Calculated properties

Mo(NH)F2* + H* → Mo(NH)F* + HF* on the Mo/N-terminated β-Mo2N(001) surface by r²SCAN+rVV10//rev-vdW-DF2 (remark: this method puts whole depositions too far uphill) → ΔrE for separately adsorbed species 1.46 eV
indium gallium oxide (amorphous, 2 In per 1 Ga), O atom (neighbours In at 2.06 Å (which has 3 O), In at 2.08 Å (5 O), In at 2.11 Å (5 O); 4.18 Å from the defect) at an O vacancy holding one H (charge 0; as H on metal; the missing O was bonded to 2 In and 1 Ga; nearest metals Ga at 1.9 Å, In at 2.2 Å, In at 2.3 Å, In at 3.4 Å and In at 3.5 Å) by DFT-r2SCAN (remark: not checked against measurements; a learned potential made the glass; this form is never the stable one in HSE06) → A_iso(¹⁷O) -58.4 MHz, ¹⁷O hyperfine coupling Axx (smallest-magnitude principal value) -42.0 MHz, principal ¹⁷O HFCC (middle in magnitude) -42.4 MHz, ¹⁷O hyperfine principal value (largest in magnitude) -90.8 MHz